First-principles data

TPSS predicts that orthorhombic CoPdGeSi in Pmn21 (remark: doubtful: it includes the strain energy of another functional's geometry) has a formation energy per atom of -0.4 eV atom⁻¹.
SevenNet-0 (machine-learned potential) predicts that cubic Ge2HfTiO6 in Fm-3m has a formation energy per atom of -2.1 eV atom⁻¹.